crystal & case & theory & remark & anisotropic component (A∥ − A_iso)/2 of the ⁹¹Zr hyperfine tensor [MHz] \\
\hline
m-ZrO2 & scandium–aluminum complex (Sc_Zr–Al_Zr), charge -1, spin 1/2, about C1 symmetry, nucleus: Zr with 7 O at 2.05 to 2.30 Å, 4.76 Å from the atom with the most spin & r2SCAN on HSE06 geometries & this charge is never the stable one; the isotropic part lacks core polarization; in a test radical the isotropic part was over 25% off the all-electron value & -0.56 \\